Calculated properties

Sc<sub>6</sub>SnSe<sub>5</sub> (#12), substitutional In on the Sc site (InSc) (site 1 of 2), 1 in every 24 substituted
functional: HSE06
mean density of states in a window of roughly ±0.4 eV centred on E<sub>F</sub>: 0.398 states/eV per atom